According to PBE, CuAu-ordered Ga2AsP [P-4m2] has an electron band mass of 0.05 m_e.